DFT results

- CuYCa2S4 in Pnma, #62: r2SCAN formation enthalpy -1.99 eV per atom
- Cu2Ta3C2 in R-3m, #166: r2SCAN ρ 12.79 g/cm3, E_coh 7.02 eV per atom, density of states at the Fermi energy 0.465 per eV per atom
- Pt11Ni3 in P2/m, #10: r2SCAN (remark: the magnetic order is undecided) largest site-resolved magnetic moment 1.13 μB, magnetic polarization J 0.00 T, magnitude of the spin polarization at the Fermi level 0.00 %, energy of the lowest non-ferromagnetic order relative to the ferromagnetic state -2 meV per magnetic atom
- Cd3I5 in P3m1, #156: r2SCAN ε_elec from r2SCAN 4.91
- Al5Co4Mn in R-3m, #166: r2SCAN volume per atom 11.9 A^3/atom
- Ba4SiTe2 in I-42d: r2SCAN ρ 4.94 g/cm3, formation energy with respect to competing phases 21 meV/atom, E_coh 3.86 eV per atom
- Al2AsS in P-3m1, #164, neutral S monovacancy (V_S): HSE06 change in net magnetic moment per vacancy 0.00 μB
- Rb2AgVTe2Se2 in Fdd2: r²SCAN+rVV10 formation enthalpy -0.84 eV per atom
- Ti2FeNiO6 in P1, #1: r²SCAN+U K0 193 GPa
- Mg13Zn7Sb4O28F4 in I-42m: HSE06 calculated energy gap 3.36 eV
- U2NiO6 in P321, #150: r²SCAN+U net magnetic moment μ 0.07 μB per atom
- LiZnP in F-43m: r²SCAN+rVV10 formation enthalpy -0.64 eV per atom